1. Y2OS2 (space group P21/c): GAM (remark: doubtful: it includes the strain energy of another functional's geometry) ΔEf -2.20 eV atom⁻¹
2. Na4AgCuP2 (space group C2/m): DFT-HSE06 calculated largest Eg near the Fermi energy 1.357 eV, calculated energy of the lowest unoccupied state relative to the highest occupied state 1.357 eV
3. WFeIr6 (space group P4/mmm), Ag substituting for Ir (site 2 of 2), 1 in 24: PET-OMat-S (machine-learned potential) substitution energy E_sub 1.74 eV
4. CaAg2SnS4 (space group I-42m), (100) surface, 12.2 Å film: DFT-HSE06 specific surface energy 0.63 J m⁻²
5. Pt3Ag (space group C2/m), neutral O interstitial, 36-atom cell, Ag-rich: DFT-r2SCAN (remark: doubtful) energy of formation 1.44 eV
6. Cl2 Co2 O3 Te1 (space group P2₁/m, No. 11), nanosheet, 1 layer thick: PBEsol+DMFT largest paramagnetic-state d-shell local moment at long times 2.879 Bohr magnetons, maximum short-time (τ = 0) d-shell moment 2.902 Bohr magnetons
7. Ga2 S2 Se1 Te1 Zn1 (space group P1, No. 1): LDA+U effective mass of electrons 0.16 mₑ
8. Ga2 Pu1 (space group Fd3̄m, No. 227): DFT-r2SCAN electronic density of states near the Fermi level (within about 0.4 eV) 1.158 states/eV per atom, near-EF spin polarization 67.22 %, maximum site-projected spin moment 5.246 Bohr magnetons
9. TiCo5 (space group Cmmm), (100) surface, 5.2 Å film: DFT-PBEsol (remark: doubtful) work function Φ 4.59 eV
10. Pb3 Yb1, thin (111)-oriented layer, approximately 8 Å thick, with In on the outermost Pb sites: DFT-r2SCAN (remark: doubtful: the average over energy may be far from the value at the Fermi level itself, and can even change the other way) electronic density of states near the Fermi level (within about 0.2 eV) 1.189 states/eV per atom
11. Fe1 S1 Se1 (space group P2₁/c, No. 14), P_{S}, substitution level 1/8: SCAN+rVV10 total spin moment per cell 1 Bohr magnetons, maximum site-projected spin moment 0.524 Bohr magnetons
12. H1 In1 K1 Sb1 (space group R3m, No. 160): r²SCAN+D3(BJ) effective mass of electrons 0.10 mₑ
13. Al3 Ga1 N4 (space group I4̄2m, No. 121): MACE-MPA-0 (machine-learned potential) elastic tensor component C44 162.6 GPa, Poisson's ratio νH in the Hill approximation 0.253, estimated Vickers hardness (empirical correlation) 17.06 GPa, longitudinal wave velocity of the polycrystalline aggregate 9.314 km/s, polycrystalline transverse sound velocity 5.359 km/s, ΘD (elastic) 799.0 K
14. Hf2AlC MAX phase (space group P63/mmc), (10-10) surface, 8.4 Å film: DFT-r2SCAN specific surface energy 2.48 J m⁻²
15. Hg2 Mg1 S1 Se2 (space group Cmc2₁, No. 36): PET-OMAD-S (machine-learned potential) wavenumber of the lowest-lying optical phonon at the Brillouin zone centre (negative if imaginary) 20.87 cm-1
16. platinum digermanide (space group P2₁/c, No. 14): DFT-PBEsol electronic density of states near the Fermi level (within about 0.4 eV) 0.402 states/eV per atom
17. tantalum triselenide (space group P2₁/m, No. 11), nanosheet, 2 monolayers: DFT (LDA) electronic density of states near the Fermi level (within about 0.2 eV) 0.151 states/eV per atom
18. PrCrO4 (space group I41/amd), (110) surface, 5.1 Å film: PBEsol+DMFT largest paramagnetic-state d-shell local moment at long times 0.960 Bohr magnetons, maximum short-time (τ = 0) d-shell moment 1.781 Bohr magnetons, m*/m_band 2.924
19. In1 N2 Sc1 (space group Pmma, No. 51), As_{N} (next to 5 In and 1 Sc), substitution level 1/16: B3PW91 calculated largest Eg near the Fermi energy 1.555 eV, calculated energy of the lowest unoccupied state relative to the highest occupied state 1.555 eV
20. Mn1 Se4 Sn1 (space group C2/m, No. 12): HSEsol maximum site-projected spin moment 3.791 Bohr magnetons
21. Ac2O3 (space group P-3m1), S substituting for O (6-fold site), 1 in 27: SevenNet-0 (machine-learned potential) substitution energy E_sub 1.61 eV
22. Ag7 Sn1 (space group Fm3̄m, No. 225), V_{Sn}⁰, simulation box of 32 atoms: DFT-PBEsol electronic density of states near the Fermi level (within about 0.4 eV) 0.297 states/eV per atom
23. Ge3GaSi32 (space group Fmm2): TM calculated energy of the lowest unoccupied state relative to the highest occupied state 0.000 eV
24. NbCrS5 (space group P21/m): HISS magnetization M 0.43 μ_B/atom
25. Sn4 Sr3 Zn2, thin (110)-oriented layer, film thickness ~9 Å, plane indexed on the ordered lattice: DFT-HSE06 work function Φ 3.28 eV
26. Al3 Ba1 Zn1 (space group I4mm, No. 107), Cd_{Al} (5-fold site), substitution level 1/15: DFT-r2SCAN substitution energy E_sub 0.20 eV
27. Cl1 Eu1 O3 Ti1 (space group C2/m, No. 12): DFT-r2SCAN cell volume per atom 15.4 Å^3/atom
28. Ge3N4 (space group P31c), Ta substituting for Ge (site 2 of 2), 1 in 12: DFT-PBEsol substitution energy E_sub -0.07 eV
29. Ba3 O1 S2 (space group P3̄m1, No. 164), Oᵢ⁰, simulation box of 24 atoms: r²SCAN+rVV10 calculated largest Eg near the Fermi energy 2.267 eV, calculated energy of the lowest unoccupied state relative to the highest occupied state 2.267 eV
30. F1 Pr1 S1 (space group P4/nmm, No. 129): DFT-HSE06 maximum site-projected spin moment 1.904 Bohr magnetons
31. Mo4 S1 Se2 Te5, nanosheet: DFT-HSE06 (remark: doubtful) ionisation energy 5.30 eV
32. As1 S2, nanosheet: HISS ionisation energy 6.42 eV